GGA-PBEsol predicts that TiGe3O8 in P2/m, No. 10 (remark: without LO-TO splitting) has a highest Γ-point phonon frequency of 809 cm-1.
HSE gives Hf2NbIn in P4/mmm, No. 123 (remark: doubtful) a ⟨vF⟩ of 4.843 10⁵ m/s.
GGA-PBEsol gives TlCdRhBr6 in P312, No. 149 a hole effective mass mh* harmonically averaged over directions of 2.777 mₑ, a shear modulus (VRH average) of 7.10 GPa, a Hill Young's modulus EH of 19.00 GPa, a single-crystal elastic constant C11 of 38.97 GPa and a single-crystal elastic constant C12 of 22.65 GPa.
MS2 predicts that RbY2TlSe4 in P-6m2, No. 187 has a mean atomic volume of 30 Å^3/atom.